Simulation summary

Compound & Space group & Theory & Remark & Magnetic moment [μ_B/atom] \\
\hline
Li2PtO3 & C2/m & hybrid DFT (HSE06) & - & 0.0 \\
Cs5Rb10Cu15SbO4(AsO4)9 & Cm & DFT (r2SCAN) & - & 0.0 \\
LuRhAl & Pnma & DFT (r2SCAN) & - & 0.0 \\
FeHfN₂ & P3m1 & DFT (r2SCAN) & - & 1.0 \\
Sc₅Zr₁₁HgB₃₀Bi & P3m1 & DFT (r2SCAN) & - & 0.0 \\
Na2La2Cu(BO3)3 & Amm2 & DFT (r2SCAN) & - & 0.0 \\
La₄AgTe₁₂ & Cm & r²SCAN+rVV10 & - & 0.0 \\
HfV2O7 & Pa-3 & hybrid DFT (HSE06) & - & 0.0 \\
BaGa(BO₃)F₂ & P6₃/m & DFT (r2SCAN) & - & 0.0 \\
SbO(AsO₄) & P4₁2₁2 & DFT (r2SCAN) & - & 0.0 \\
HfZr₂As₃ & I4/mmm & DFT (r2SCAN) & - & 0.0 \\
K₂BiF₇ & P2₁/c & hybrid DFT (HSE06) & - & 0.0 \\
wurtzite-derived Mg₂SbN₃ & - & r²SCAN+rVV10 & - & 0.0 \\
SrLu₃Zr₈N₁₂ & P2/m & DFT (r2SCAN) & - & 0.0 \\
Ti₂Fe₂CoAl & P3m1 & DFT (r2SCAN) & - & 0.0 \\
zuktamrurite (iron diphosphide) & - & DFT (r2SCAN) & - & 0.0 \\
ZrInBi & P4/nmm & r²SCAN+rVV10 & - & 0.0 \\
Zr2HSe & P4/nmm & r²SCAN+rVV10 & - & 0.0 \\
manganese mononitride & P4/mmm & DFT (r2SCAN) & the magnetic order is undecided & 0.2 \\
Rb7Al6Si6 & Fmmm & r²SCAN+rVV10 & - & 0.0 \\
GeSbTe & P3m1 & r²SCAN+rVV10 & - & 0.0 \\
TiPt₂Al₇ & I4/mmm & DFT (r2SCAN) & - & 0.0 \\
arsenious sulfide & P2₁/c & HSE06+D3 & - & 0.0 \\
monoclinic Cu2GeS3 & Cc & hybrid DFT (HSE06) & - & 0.0 \\
BiCuRuS₄ & P2₁ & HSE06+D3 & - & 0.0 \\
W₃ReC₄ & Fmm2 & DFT (r2SCAN) & - & 0.0 \\
Y7Pd2Au & Cmc21 & DFT (r2SCAN) & - & 0.3 \\
K₂ZnZrSeS₃ & P1 & DFT (r2SCAN) & - & 0.0 \\
Tb₄O₄(O₂)Cl₂ & C2/m & hybrid DFT (HSE06) & 4f moments left out & 0.0 \\
Cu₆TiSi₂S₉ & Imm2 & DFT (r2SCAN) & - & 0.0 \\
Zr₂NiSi₄SbTe & P4mm & DFT (r2SCAN) & - & 0.0 \\
La3Bi5O12 & P-1 & r²SCANh & - & 0.0 \\